When 1,4-di-tert-butyl-1,4-diazabutadiene adsorbed on hydroxylated α-Al2O3(0001), with 15.3 bridging OH per nm² (coverage 0.73 × 10¹⁴ cm⁻², molecular state) is calculated with r2SCAN+rVV10, the surface preparation energy (distortion to the adsorption geometry) is 0.04 eV, the deformation energy of the adsorbate is 0.09 eV, the adsorbate-surface interaction energy E_int at the adsorbed geometry is -1.01 eV and the non-local van der Waals contribution to the adsorption energy is -0.59 eV.
When an isolated Mn⁰–Zn⁰ atom pair (lowest-lying state found, classical elastic scattering, repulsive part of the interaction, vs. relative kinetic energy) is calculated with scalar-relativistic r2SCAN (remark: not checked against measurements), the diffusion cross-section Q⁽¹⁾ at E = 100 eV is 3.48 Å², the diffusion cross-section Q⁽¹⁾ at E = 300 eV is 2.09 Å², the diffusion cross-section Q⁽¹⁾ at E = 1000 eV is 1.08 Å² and the diffusion cross-section Q⁽¹⁾ at E = 3000 eV is 0.569 Å².
We ran RPBE//rev-vdW-DF2 on the reaction of adsorbed Mo(CH2CHCH2) with adsorbed H to give adsorbed Mo and adsorbed CH3CHCH2 on the (110) surface of molybdenum (remark: this method puts whole depositions too far uphill) and found that its energy change of the surface reaction, each species adsorbed on its own is 0.28 eV.
We ran HSE06 on r2SCAN geometries on an O atom (bonded to 2 Ga and 1 Zn at 1.82 to 2.20 Å) in amorphous InGaZnO4 (defect-free, quenched sample 6) (remark: such values missed their lab check; a learned potential made the glass) and found that its electric quadrupole coupling constant C_Q of the O-17 nucleus is 5.80 MHz.
We ran LAK on r2SCAN geometries on an O atom (bonded to 2 In and 2 Zn; 2.21 Å from the defect) at interstitial H (charge -1; as a hydroxyl; nearest metals Zn at 2.3 Å, Zn at 2.5 Å, Zn at 2.7 Å, In at 2.7 Å and In at 2.8 Å) in amorphous In-Ga-Zn oxide (In:Ga:Zn = 4:2:3) (remark: such values missed their lab check; a learned potential made the glass; it may ionize in a larger cell; metals trap two of the electrons, and in HSE06 such forms are almost never as stable as charge +1) and found that its electric quadrupole coupling constant C_Q of the O-17 nucleus is 2.95 MHz.
When a C atom (in C3H8N; bonded to 3 H and C) of the adsorbed product of the step Si-H* + Hf(NEtMe)4 → Si-NEtMe* + HfH(NEtMe)3 on H-terminated Si(100)-(2×1) (one H per dimer atom) (adsorbed at an areal density of 0.85/nm²) is calculated with r2SCAN ΔSCF on r2SCAN+rVV10 geometries (remark: not checked against measurements; the product may have lower forms), the carbon 1s core-electron binding energy shift (ΔCEBE) from the C site with 3 H and one C as bonded neighbours in an isolated TEMAH molecule is -0.62 eV, the initial-state part of the C 1s shift (relative to C bonded to 3 H and C in gaseous Hf(NEtMe)4) is 0.50 eV and the final-state (screening) part of the C 1s shift (relative to C bonded to 3 H and C in gaseous Hf(NEtMe)4) is -1.12 eV.
When hcp Os is calculated with TASK (remark: not checked against measurements), the S_F, summed over both spins is 55.2 Å⁻², the average Fermi velocity is 8.88 ×10⁵ m/s and the electronic density of states at the Fermi energy, N(E_F) is 0.552 states/(eV atom).
When an O atom (bonded to H and C; donating an H bond to O) of intact adsorbed EtCOOH on amorphous HfO2 with a surface OH density of 6.7 nm⁻² (adsorbed at an areal density of 0.84/nm²) is calculated with PBEsol ΔSCF on r2SCAN+rVV10 geometries (remark: not checked against measurements; one small patch, and a learned potential made the glass), the core-level O 1s binding-energy shift (relative to O bonded to H and C in gaseous EtCOOH) is -1.83 eV.
When the band of the up-and-down vibration of H bonded to three Ru (mixed with the in-plane vibration of H bonded to three Ru; one mode per cell) at the reacting site before the step Me* + H* → CH4 (earlier: CH4 dissociates at a bond to H) on pristine Ru(0001) (A_cell = 1.0 nm²) is calculated with PBEsol (remark: not checked against measurements), the integrated IR absorption intensity per cell, polarised along the surface normal is 0.0 km/mol.
When the initial uptake of bis(ethylcyclopentadienyl)ruthenium after the inhibitor butylphosphonic acid (100 Pa; a layer with a one-molecule gap in each cell wherever it stays) on clean Ru(0001) compared with amorphous HfO2 with an OH density of 6.7 nm⁻² (precursor partial pressure 10 Pa) is calculated with transition-state theory on r2SCAN+rVV10 (no better than guessing on published processes) (remark: this method missed its lab check on sticking probabilities; first steps on ideal surfaces, not a film's selectivity; one patch of a glass that a learned potential made; this approach missed its lab check on selectivity; uptake on HfO2 is rough; uptake on Ru(0001) is rough), the orders of magnitude by which uptake on Ru(0001) is faster than on HfO2 at 250 °C is -3.4.
When wurtzite AlN with 83.3% Ga on the cation sublattice (zero stress, one Ga40Al8N48 SQS supercell, coherent switching path through the planar layered-hexagonal structure) is calculated with r2SCAN+rVV10 (remark: not checked against measurements), the ferroelectric switching barrier is 463.3 meV per formula unit and the energy of the switched state referenced to the as-built state, dopants staying on the same sites is 0.0 meV per formula unit.
When O vacancy with added S near the amorphous Al2O3/amorphous InGaZnO4 interface (0.7 Å from interface 2 on the amorphous InGaZnO4 side) is calculated with HISS (remark: one site in one model; one charge is only metastable; the glass itself may hold the carrier; includes a wider rearrangement of the stack; an unsure charge correction; the same calculation in HSE06 missed its lab check), the (+4/+3) charge transition level above the VBM of amorphous InGaZnO4 is 4.09 eV.